Calculated properties

At the PET-OMat-S (machine-learned potential) level, the FeCrSb4(110) surface in P2/m, monoclinic (d_slab = 5.5 Å) shows a surface energy per unit area of 0.43 J m⁻².
According to GGA-PBEsol, the CaO2(010) surface in C2/c, monoclinic (d_slab = 7.1 Å) has a surface energy per unit area of 1.26 J m⁻².
According to HSE, the SnRhY2(100) surface in P21/m, monoclinic (d_slab = 11.6 Å) (remark: doubtful: it includes the strain energy of another functional's geometry) has a surface energy per unit area of 1.08 J m⁻².
At the r2SCAN+rVV10 level, the CdPb2Te3(001) surface in Immm, orthorhombic (d_slab = 19.9 Å) shows a surface energy per unit area of 0.51 J m⁻².